crystal	symmetry	system	theory	surface energy γ [J/m^2]
Cu11In9	P2/m	(110) surface plane	r2SCAN meta-GGA	1.06
Ba3La4O9	Cc	(201) surface plane	r2SCAN meta-GGA	0.82
Zr5TaSi4	P4/m	(100) surface plane	r2SCAN meta-GGA	2.13
Ni2Ga2Ge	P-3m1	(01-11) surface plane, no spin	r2SCAN meta-GGA	1.04
Co3Ni13	Amm2	(101) surface plane	r2SCAN meta-GGA	2.25
Er2B4C	Immm	(103) surface plane	r2SCAN meta-GGA	2.07
ErAgPb	P-62m	(11-20) surface plane	r2SCAN meta-GGA	1.02
silver bismuth sulfide	Pnma	(100) surface plane	r2SCAN+rVV10	0.46
Ti7VN8	Fm-3m	(100) surface plane	r2SCAN meta-GGA	1.48
Ti3V3C	Fd-3m	(100) surface plane	r2SCAN meta-GGA	2.21
Sc5Te3	P63/mcm	(10-10) surface	r2SCAN+rVV10	0.80
Zr3GaC2	P63/mmc	(0001) surface plane	r2SCAN meta-GGA	1.92
Ba24CoSn7O40	I-4	(112) surface plane	r2SCAN meta-GGA	0.64
Sc5Te2	Cmcm	(010) surface plane	r2SCAN+rVV10	1.13
BaAg2In2	Pnma	(012) surface	r2SCAN meta-GGA	0.73
LiCd2InS4	Cm	(11-1) surface	r2SCAN meta-GGA	0.45